DFT results

compound; symmetry; method; average distance from the Ga site to its 3 nearest neighbors [Å]
monoclinic GaLaSeTe; Pm; HSE; 2.713
monoclinic AgBa2Ga2O6; C2/m; r²SCAN; 1.843